Calculated properties

Within r2SCAN, amorphous TaB₂ with one Ta atom replaced by Cu (averaged over sites) (remark: not checked against measurements; a learned potential made the glass; some hops end in hardly any well; sites were chosen for an easy hop of the host's atom) is found to have a migration barrier into a neighboring Ta vacancy of 0.25 eV.
Within PBEsol, wurtzite Al₀.₆₇Sc₀.₃₃N alloyed with Ti at 4.17% of the metal sites and C at 4.17% of the non-metal sites (zero external stress, random alloy modelled by one Al₃₀Sc₁₆Ti₂C₂N₄₆ SQS) (remark: the same calculation in r2SCAN+rVV10 missed its lab check) is found to have an in-plane optical dielectric constant (perpendicular to c) of 5.74 and an ε_∞,∥ of 6.10.
SiOH* → OH* + Si* on Mo(111) was studied in rev-vdW-DF2 (remark: this method missed its lab check), where its forward barrier E_a,fwd, referenced to the adsorbed reactant equals 0.25 eV.
Within r2SCAN, interstitial Zn in ferroelectric LiTaO3 (R3c) (remark: a lower state may be missing; the guest may have taken a host atom's site) is found to have a number of unpaired electrons per defect of charge +2 of 0.0.
tetragonal (P42/nmc) Hf0.5Zr0.5O2 with Y on 6.25% of the cation sites and compensating vacancies on 1.56% of the O sites (clamped to the polar phase's (111) plane at -2% biaxial strain, in its own lowest orientation, one quasi-random Hf15Zr15Y2O63 cell) was studied in r2SCAN (remark: not checked against measurements; the tetragonal cell is distorted, and is tetragonal only on average), where its shortest cell edge in the pseudocubic setting equals 5.095 Å, its b_pc (a_pc ≤ b_pc ≤ c_pc) equals 5.099 Å and its longest pseudocubic lattice parameter equals 5.229 Å.
Within HISS, nitrogen substituting for oxygen in amorphous InGaZnO₄ generated with a cooling rate of 3 K/ps (O site coordinated by one Zn (1.96 Å), one Ga (2.02 Å) and two In (2.19, 2.26 Å) in the pristine host) (remark: a learned potential made the glass; not checked against measurements, and a related check on crystals missed; one site in one model) is found to have a (+/−) transition level below the conduction band of 1.36 eV and a (+/−) transition level above the valence band of 2.04 eV.
Within r²SCAN on r²SCAN+rVV10 geometries, a C atom (in C2F3O2; bonded to 2 O and C) of the adsorbed product of the step OH* + CF3COOH → O2CCF3* + H2O on hydroxylated monoclinic ZrO2(-111), with 4.5 bridging OH per nm² (coverage 0.75 per nm²) (remark: the product may have lower forms) is found to have a C Bader charge (ground state) of 1.78 e.
A Hf atom (in HfI3; bonded to 3 I, and to 3 O of the surface) of the adsorbed product of the step O-H* + HfI4 → O-HfI3* + HI on hydroxylated α-Al2O3(0001), with 15.3 bridging OH per nm² (coverage 0.73 per nm²) was studied in r²SCAN on r²SCAN+rVV10 geometries (remark: the product may have lower forms), where its Hf Bader charge (ground state) equals 2.35 e, its net Bader charge of the core-ionized hafnium atom, core-hole charge included equals 2.24 e and its number of electrons gained by the adsorbate on core-hole formation from Bader analysis, which overestimates the charge transfer equals 0.36.
Within RPBE, a 2-atom Ag cluster on bare NiSi(010), in the setting Pnma, whose b is the shortest axis (lowest form found, including any reaction with the surface) (remark: the same calculation in r2SCAN+rVV10 missed its lab check; may include a change of the surface itself; it reacts with the surface, and a lower structure may well be missing; the thin slab distorts; the surface is metastable, as it has a lower form) is found to have a cluster binding energy per atom vs. separated adatoms on the surface (positive = bound) of 0.01 eV, a formation energy per atom relative to the bulk metal of -0.17 eV and a cohesive energy per atom of the adsorbed cluster, including its bonding to the surface, vs. free atoms (positive = bound) of 2.18 eV.
An O–vacancy defect pair (ON–VAl) in w-AlN (charge +1, spin 3/2, about Cs symmetry, nucleus: Al with 4 N at 1.88 to 1.90 Å, 1.9 Å from the atom with the most spin, mean of 2 alike) was studied in PBEsol on HSE06 geometries (remark: a state with opposed spins is lower; the ground state is unsure; the isotropic part lacks core polarization), where its isotropic ²⁷Al HFCC equals -7.94 MHz and its ²⁷Al anisotropic hyperfine constant b (A∥ = a + 2b) equals 0.40 MHz.
a wurtzite AlN(0001) thin film sandwiched between MoSi₂(110) electrodes under short-circuit conditions (8 cation planes thick, tetragonal MoSi2 strained to fit the film, abrupt single-domain model) was studied in r²SCAN+rVV10 (remark: not checked against measurements; an electrode reconstructed), where its P_z(mid-film structure) − P_z(layered hexagonal) at zero field equals 135.0 μC/cm2, its D at the film center equals 134.8 μC/cm2 and its out-of-plane strain ε_zz in the middle of the film (vs. bulk at the same in-plane lattice constants) equals 0.0 %.
Within HSE06, P21/c-phase ZrO₂ with 6.25% of cation sites Y, 6.25% of cation sites Gd and 3.12% of O sites vacant to compensate charge (zero external stress, random alloy modelled by one Zr₂₈Y₂Gd₂O₆₂ SQS) (remark: not checked against measurements; 4f levels left out) is found to have a calculated electronic band gap (counting any defect levels) of 5.2 eV.
Within ωB97X-D3(BJ), gaseous GeMe3Br (name: bromotrimethylgermane) is found to have a center–ligand internuclear distance R(Ge–C) of 1.940 Å, a Ge–Br distance of 2.327 Å, a Br-Ge-C bond angle of 106 deg and a carbon–germanium–carbon angle of 113 deg.
V-doped t-Hf₀.₅Zr₀.₅O₂ (P42/nmc) with 12.5% of cation sites substituted and 3.12% of cation sites vacant for charge compensation (zero external stress, random alloy modelled by one Zr₁₄Hf₁₃V₄O₆₄ SQS) was studied in PBEsol (remark: not checked against measurements; the tetragonal cell is distorted, and is tetragonal only on average), where its average ion-clamped dielectric constant ε_∞ equals 5.56.
dissociative attachment (e + TiO → Ti + O⁻, gas phase) was studied in PBE0-D3(BJ)//ωB97X-D3(BJ) (remark: not checked against measurements; a ground state's spin is unsure), where its thermochemical threshold E_th(0 K) equals 5.55 eV.
O-site As (AsO) in Cu₂O (Pn-3m) (at the chemical-potential limit giving the lowest formation energy, Δμ(As) = -0.83 eV, Δμ(O) = -1.57 eV (elemental references)) was studied in r²SCAN with HSE06 band edges (remark: not converged with the cell's size; not checked against measurements), where its formation energy (charge 0, Fermi level at VBM) equals 2.39 eV, its formation energy (charge -1, Fermi level at VBM) equals 3.68 eV and its defect formation enthalpy with the Fermi energy at midgap equals 2.39 eV.
The etch step (*Ge)2(*SiH)SiH + HCl(g) → (*Ge)2SiHCl + *SiH2 (HCl breaking the Si-Si dimer bond; Ge in place of two of the site's Si neighbours) on Si(100)-(2×1):H with one H on each dimer atom (cell area 1.18 nm²) was studied in transition-state theory on RPBE//r²SCAN+rVV10 (remark: r2SCAN+rVV10 missed its lab check on barriers), where its log10 of the pseudo-first-order rate constant in s⁻¹ per free site, from the gas at 1 Torr and 25 °C equals -23.3, its log10 of the pseudo-first-order rate constant in s⁻¹ per free site, from the gas at 1 Torr and 250 °C equals -11.9 and its log10 of the pseudo-first-order rate constant in s⁻¹ per free site, from the gas at 1 Torr and 600 °C equals -5.8.
epsilon-InAu₃ (geometry optimized at the r²SCAN level, axis convention a < c < b) was studied in PBEsol, where its ballistic-limit conductance per cross-sectional area, current crossing the (111) plane equals 0.800 ×10¹⁵ S/m².
Within B2GP-PLYP-D3(BJ)//ωB97X-D3(BJ), gaseous SiBr(OMe)2 (name: bromodimethoxosilicon) (remark: not checked against measurements) is found to have a first vertical ionization energy of 8.00 eV, an adiabatic ionization energy (AIE) of 6.55 eV, an electron affinity (vertical) of 1.03 eV, an AEA of 2.10 eV and an anion vertical detachment energy of 3.04 eV.
Within DD-RSH-CAM, In-site Re (ReIn) in zinc-blende InP is found to have a lowest charge state that is stable of 0.00 e.
Within LC-ωPBE-D3(BJ)/SMD//B3LYP-D4, the aqueous reaction HF + SiF(NH2)2(NHSiH3) → SiH3(NH2) + SiF2(NH2)2 (undissociated molecules at 1 mol/L in pure water, no explicit solvent) (remark: checked against only a few measurements; the continuum hydrates HF too weakly) is found to have a ΔG of reaction (25 °C) of -72.2 kJ mol⁻¹.
The etch step (*O)3Si(OH) + HF(g) → (*O)3SiF + H2O(g) (HF replacing OH, with a neighbouring group of the surface as the proton's relay) on α-cristobalite SiO₂(101) with 4.9 ≡Si-OH per nm² (one OH per surface Si bearing it) (cell area 1.63 nm²) was studied in transition-state theory on ωB97M-V//r²SCAN+rVV10 with a CCSD(T) cluster correction (remark: r2SCAN+rVV10 missed its lab check on barriers), where its log10 of the pseudo-first-order rate constant in s⁻¹ per free site, from the gas at 1 Torr and 25 °C equals -21.5, its log10 of the pseudo-first-order rate constant in s⁻¹ per free site, from the gas at 1 Torr and 250 °C equals -11.7, its log10 of the pseudo-first-order rate constant in s⁻¹ per free site, from the gas at 1 Torr and 600 °C equals -6.5, its log10 of the surface reaction rate constant in s⁻¹ at 25 °C, from the adsorbed state equals -20.6, its log10 of the surface reaction rate constant in s⁻¹ at 250 °C, from the adsorbed state equals -6.8 and its log10 of the surface reaction rate constant in s⁻¹ at 600 °C, from the adsorbed state equals 0.5.
the gas-phase reaction Zr(NiPr2)4 → Zr(NHiPr)(NiPr2)3 + propene was studied in PBE0-D3(BJ), where its transition-state imaginary wavenumber (magnitude) equals 963 cm⁻¹, its d(C-H) of the breaking bond in the transition state equals 1.671 Å, its d(N-C) of the breaking bond in the transition state equals 1.558 Å and its forming N-H bond length in the transition state equals 1.148 Å.
gaseous MoCp(OH)2⁺ (singlet, cation of: (cyclopentadienyl)dihydroxomolybdenum) was studied in ωB97M-V//ωB97X-D3(BJ) (remark: a ground state's spin is unsure), where its singlet–triplet electronic energy gap (E_T − E_S) equals 0.20 eV.